DFT results

## YSi2 (001) [I41/amd] on CaMg2Bi2 (0001) [P-3m1]
r2SCAN+rVV10 results
remark: this method failed a lab check: work of separation
separation work: 0.839 J/m^2

## KN3 (112) [I4/mcm] on Ge (100) [Fd-3m], lattice match 2
r2SCAN+rVV10 results
separation work: 0.442 J/m^2
minimum distance across the interface d_min: 2.14 angstrom
interface dipole barrier: -2.44 eV

## BaWO4 (101) [I41/a]/HfZrO4 (001) [P21] [ferroelectric hafnia (100)] heterointerface
r2SCAN+rVV10 with HSE06 band edges results
Ev(film) - Ev(substrate): -0.375 eV
Ec(film) - Ec(substrate): 0.121 eV

## ThTe (111) [Pm-3m] on Nb2GaC (0001) [P63/mmc]
r2SCAN+rVV10 results
separation work: 2.78 J/m^2
minimum distance across the interface d_min: 2.92 angstrom
contact potential difference (CPD): -1.51 eV